First-principles data

compound, case, theory, remark, result
HfO2/Si(001) stack, "Si dangling bond (backed by three Si) with N in place of the Si (charge 0; 1.2 Å into the Si from the interface; nearest its centre are N at 0.0 Å, Si at 1.8 Å and Si at 1.8 Å) in a stack", PBEsol on HSE06 geometries, atoms' shifts narrowly missed their lab check; one small model of the interface, "mean initial-state Si 2p core-electron binding energy shift (ΔCEBE) induced by the defect on 3 atoms lying 1.8 Å from its centre 0.45 eV; change in initial-state O 1s binding energy caused by the defect at one atom 2.8 Å from its centre 0.06 eV; mean initial-state Si 2p core-electron binding energy shift (ΔCEBE) induced by the defect on 2 atoms lying 3.1 Å from its centre -0.33 eV; defect-induced chemical shift of the silicon 2p binding energy (initial state, one atom, lower-valued of 2 environments at 3.5 Å from the defect centre) -0.20 eV; average initial-state Si 2p BE shift due to the defect for the 2 atoms in the higher-valued of 2 groups 3.5 Å from its center -0.04 eV; mean initial-state Si 2p core-electron binding energy shift (ΔCEBE) induced by the defect on 2 atoms lying 3.7 Å from its centre -0.06 eV"
Si4O5N2/Si(001) stack, "regular Si-Si bond with added 2 H (charge 0; 1.0 Å into the Si from the interface; nearest its centre are Si at 0.7 Å, H at 0.8 Å and O at 2.0 Å) in a stack", PBEsol on HSE06 geometries, atoms' shifts narrowly missed their lab check; one small model of the interface; a bond of the stack has broken, "change in initial-state Si 2p binding energy caused by the defect at one atom 0.7 Å from its centre -0.29 eV; change in initial-state O 1s binding energy caused by the defect at one atom 2.0 Å from its centre -0.17 eV; mean initial-state Si 2p core-electron binding energy shift (ΔCEBE) induced by the defect on 2 atoms lying 2.6 Å from its centre -0.01 eV; change in initial-state Si 2p binding energy caused by the defect at one atom 3.1 Å from its centre -0.33 eV; change in initial-state O 1s binding energy caused by the defect at one atom 3.2 Å from its centre -0.07 eV; defect-induced chemical shift of the silicon 2p binding energy (initial state, one atom, lower-valued of 2 environments at 3.3 Å from the defect centre) -0.09 eV"
model structure 3 for the SiO2-on-Si(001) system, "Si vacancy with added H (charge -1; 3.0 Å into the Si from the interface; nearest its centre are H at 0.6 Å, Si at 1.7 Å and Si at 2.1 Å) in a stack", PBEsol on HSE06 geometries, atoms' shifts narrowly missed their lab check; one small model of the interface; atoms move off their sites, "defect-induced chemical shift of the silicon 2p binding energy (initial state, one atom, lower-valued of 2 environments at 3.6 Å from the defect centre) -0.26 eV; initial-state ΔBE(Si 2p) due to the defect (single atom, higher ΔBE of 2 site types 3.6 Å from defect center) -0.20 eV; change in initial-state Si 2p binding energy caused by the defect at one atom 3.7 Å from its centre -0.41 eV; defect-induced chemical shift of the silicon 2p binding energy (initial state, one atom, lower-valued of 2 environments at 3.8 Å from the defect centre) -0.20 eV; initial-state ΔBE(Si 2p) due to the defect (single atom, higher ΔBE of 2 site types 3.8 Å from defect center) -0.03 eV; defect-induced chemical shift of the silicon 2p binding energy (initial state, one atom, lower-valued of 2 environments at 3.9 Å from the defect centre) -0.36 eV"
Al2O3/SiO2 gate stack on Si(001), "Si dangling bond (backed by three Si) (charge 0; spin moment 1 μB; 0.5 Å into the Si from the Si/SiO2 interface at the channel's upper face; nearest its centre are Si at 0.0 Å, Si at 2.4 Å and Si at 2.4 Å) in a stack", PBEsol on HSE06 geometries, atoms' shifts narrowly missed their lab check; one small model of the interface, change in initial-state Si 2p binding energy caused by the defect at one atom 3.8 Å from its centre 0.00 eV; change in initial-state Si 2p binding energy caused by the defect at one atom 4.0 Å from its centre 0.00 eV; change in initial-state O 1s binding energy caused by the defect at one atom 4.0 Å from its centre -0.02 eV; change in initial-state Si 2p binding energy caused by the defect at one atom 4.1 Å from its centre 0.00 eV; change in initial-state O 1s binding energy caused by the defect at one atom 4.1 Å from its centre 0.00 eV; mean initial-state Si 2p core-electron binding energy shift (ΔCEBE) induced by the defect on 3 atoms lying 4.2 Å from its centre 0.00 eV
Si3N4 on polar Al0.25Ga0.75N surfaces, "N dangling bond (backed by two Si and one Ga) (charge -1; 1.3 Å into the amorphous Si3N4 from the interface at the metal face (0001) of Al0.25Ga0.75N; nearest its centre are N at 0.0 Å, Si at 1.7 Å and Si at 1.8 Å) in a stack", PBEsol on HSE06 geometries, atoms' shifts narrowly missed their lab check; one small model of the interface, change in initial-state Si 2p binding energy caused by the defect at one atom 3.5 Å from its centre -0.50 eV; change in initial-state Si 2p binding energy caused by the defect at one atom 3.6 Å from its centre -0.54 eV
Si2N2O/Si(001) stack, "N vacancy (charge +1; 3.2 Å into the amorphous Si2N2O from the interface; nearest its centre are Si at 1.5 Å, Si at 1.8 Å and O at 2.4 Å) in a stack", PBEsol on HSE06 geometries, atoms' shifts narrowly missed their lab check; one small model of the interface, "change in initial-state Si 2p binding energy caused by the defect at one atom 3.4 Å from its centre 0.08 eV; defect-induced chemical shift of the silicon 2p binding energy (initial state, one atom, lower-valued of 2 environments at 3.5 Å from the defect centre) 0.14 eV; initial-state ΔBE(Si 2p) due to the defect (single atom, higher ΔBE of 2 site types 3.5 Å from defect center) 0.39 eV"